First-principles data

Q: What does CHGNet 0.3.0 (machine-learned potential) give for Sr3NBi (Pm-3m)?
A: The B0 is 32 GPa.